Calculated properties

We ran HSE06-D3(BJ)//r2SCAN+rVV10 with a CCSD(T) cluster correction on the etch step (*O)3SiF + H2O(g) → (*O)2SiF(OH) + *OH (H2O breaking the Si-O back bond) on SiO₂ (amorphous, F coverage 4.1 nm⁻²) (cleavage of the 1.62 Å bond of the Si initially coordinated by F at 1.56 Å and O at 1.61, 1.62 and 1.64 Å, cell area 1.45 nm²) (remark: r2SCAN+rVV10 missed its lab check on barriers; one patch of a glass that a learned potential made; one site of one small amorphous model; the surface is metastable, as it has a lower form) and found that its energy barrier from the adsorbed reactants to the transition state is 1.36 eV, its transition state energy ETS referenced to the free reactants is 1.12 eV, its reverse barrier is 2.10 eV and its overall barrier height (largest energy of any state relative to any preceding state) is 1.36 eV.